gas-phase ligand exchange Pt(MeCp)(CH3)3 + SiH2I2 → Pt(MeCp)(CH3)2I + SiH2ICH3 by transition-state theory with Eckart tunneling on ωB97M-V//ωB97X-D3(BJ) (remark: not checked against measurements; part of the path wasn't followed, so the barrier may be higher) => log10 of the rate constant in cm³ molecule⁻¹ s⁻¹ (100 °C, high-pressure limit) -37.5, log10 of the rate constant in cm³ molecule⁻¹ s⁻¹ (200 °C, high-pressure limit) -33.2, log10 of the rate constant in cm³ molecule⁻¹ s⁻¹ (300 °C, high-pressure limit) -30.3, log10 of the rate constant in cm³ molecule⁻¹ s⁻¹ (400 °C, high-pressure limit) -28.3
Cl_Ni in NiAl(100) (Al-terminated, site depth 1.4 Å) by BEEF-vdW on rescaled rev-vdW-DF2 geometries (remark: the same calculation in rev-vdW-DF2 missed its lab check on pure metals; the clean slab may be magnetic; metastable, as the impurity lies over 1 eV lower away from the site) => substitution energy (Cl taken from gaseous HCl minus ½ H2, Ni returned to ferromagnetic solid Ni) 3.89 eV
amorphous In-Ga-Zn oxide (In:Ga:Zn = 3:1:2), In atom (with a share of the trapped electrons; neighbours O at 2.22, 2.25, 2.28 and 2.35 Å; nearest metal In at 3.03 Å; 1.52 Å from the defect) at an O vacancy (charge 0; the missing O was bonded to 2 In and 1 Ga; nearest metals In at 1.5 Å, In at 1.6 Å, Ga at 2.9 Å, Ga at 3.1 Å and In at 3.4 Å) by LAK ΔSCF on r2SCAN geometries (remark: not checked against measurements; a learned potential made the glass; it may ionize in a larger cell; includes a lasting rearrangement of the glass) => core-level In 3d binding-energy shift (relative to its element's mean in the defect-free film) -0.38 eV
gas-phase dissociative electron attachment e⁻ + HfCp(OH) → Hf(OH) + Cp⁻ by r2SCAN-D4//ωB97X-D3(BJ) (remark: not checked against measurements) => thermochemical threshold energy at 0 K 2.65 eV
gaseous Mo(CO)(NO), name: carbonyl(nitrosyl)molybdenum by r2SCAN-D4//ωB97X-D3(BJ) (remark: not checked against measurements; the double hybrid and the other functionals disagree; a ground state's spin is unsure) => vertical electron affinity 1.20 eV, adiabatic electron affinity 1.26 eV
O-covered Ir(111) (0.25 ML, fcc sites, 2×2), N atom (in C6H19N3Si; bonded to H, 2 C and Si) of reacted SiH(NMe2)3 (rearranged), surface coverage 0.98 nm⁻² by r2SCAN on r2SCAN+rVV10 geometries (remark: other products may be lower) => Bader charge of N (ground state) -1.42 e
separation of gas-phase Ni(OH) into neutral Ni and OH fragments by r2SCAN-D4//ωB97X-D3(BJ) (remark: not checked against measurements; the double hybrid and the other functionals disagree; an electronic state is unsure) => bond dissociation energy at 0 K 3.42 eV
wurtzite beryllia [P6₃mc, No. 186], F replacing O (F_O), defect charge +1, conc. 1E20 cm-3, temp. 300 K, relaxation-time approx., w/o free-carrier scattering by PBEsol (partly with r2SCAN force constants) + T-matrix and Boltzmann transport (remark: the same calculation in r2SCAN missed its lab check on dopants that give free carriers; the defect's scattering is probably a little low) => phonon frequency (below which 50% of the heat is carried) 8.4 THz, phonon mean free path (below which 50% of the heat is carried) 65 nm
gas-phase dissociative electron attachment e⁻ + Zr(SiMe3)Cl3 → ZrCl3 + SiMe3⁻ by B2GP-PLYP-D3(BJ)//ωB97X-D3(BJ) (remark: not checked against measurements) => thermochemical threshold energy at 0 K 1.76 eV
bare TiN(100) slab, reaction Mo(NMe2)4 → C8H23MoN4* + H* (by C-H scission, on the surface's metal atoms; Mo(NMe2)4 = tetrakis(dimethylamido)molybdenum) at a full inhibitor layer of aniline (bound by aniline → C6H6N* + ½ H2; 4.5 per nm²), simulation cell cross-section 1.78 nm² by r2SCAN+rVV10 (remark: not checked against measurements; from a constrained structure, not a true saddle; the inhibitors move aside, over an unknown barrier) => transition-state energy (relative to the separated reactants) 3.65 eV, shift of the transition-state energy by the inhibitor (inhibited less uninhibited surface, each at its best site) 6.61 eV
SiF₃–NiSi(010) adsorption system (nickel/silicon surface termination, Miller indices in the b < a < c setting) by rev-vdW-DF2 => net Bader charge on the adsorbate -0.35 e, work function change on adsorption (one adsorbate per 1.16 nm²) 0.44 eV, highest harmonic wavenumber of the adsorbate 891 cm-1
gas-phase dissociation CoCp(CO)2 → Co(CO)2 + Cp by B2GP-PLYP-D3(BJ)//ωB97X-D3(BJ) (remark: not checked against measurements; spin-contaminated) => bond dissociation energy at 0 K 3.83 eV
sapphire (aluminium oxide), C replacing O (C_O), charge +2, atom: C with 2 O at 1.54 to 1.60 Å and 3 Al at 2.02 to 2.14 Å, part of the defect by r2SCAN ΔSCF (remark: such values missed their lab check; less sure, as charge may have moved towards the hole) => core-level C 1s binding-energy shift (relative to C on Al's site at charge +1) -5.07 eV, final-state (screening) part of the C 1s shift (relative to C on Al's site at charge +1) -0.39 eV
Al-site vacancy at the Al₂La(100) surface (C15, La-terminated), bulk-truncated surface, most stable termination by DFT (PBEsol) (remark: not checked against measurements; its lowest form is La vacancy plus La on Al's site; this ideal face wouldn't be stable in equilibrium) => effective formation energy (against the bulk, stoichiometric crystal at 300 °C) 0.39 eV
Nb (niobium metal) [Im-3m, No. 229], vacancy-mediated jump of one Co solute atom into an adjacent vacant Nb site, 2.86 Å hop along (0.5, 0.5, 0.5) in fractional coordinates by r2SCAN + a wind-force scattering model (remark: this method missed its lab check; rough, as its electronic state may switch along the path; its sign is often wrong in transition metals) => electron-wind coefficient K, the wind's effective charge times the resistivity (negative if pushed along the electron flow) (current along the jump) 75 μΩ cm
anatase TiO2 with 1 Sn for Ti in 8 formula units, (001) film at 0% biaxial strain, space group P-42m, the ideal anatase cell's axes a ≤ b by DFT-LDA (remark: the same calculation in PBEsol on the r2SCAN+rVV10 structure missed its lab check) => optical permittivity along a 6.40, optical permittivity along b 6.40, optical permittivity along c 5.93